formula; space group; functional; remark; electron band mass [m_e]
trigonal BaBiSbO6; P312; r2SCAN; -; 0.51
trigonal Mg2HgSSe2; P3m1; HSE06; -; 0.15
monoclinic Be2Si2Bi3Sb; C2; r2SCAN; -; 0.16
orthorhombic FrLiHgTeSe; C222_1; r2SCAN+D3(BJ); -; 0.15
NiYScSiO6; R3; PBEsol; doubtful; 8.66
triclinic InAsSSe3; P1; r2SCAN; -; 0.73
monoclinic Rb2SiF2Cl4; C2/m; r2SCAN; -; 0.62
tetragonal KCdCl2Br; P4/mmm; LDA (VWN); -; 0.20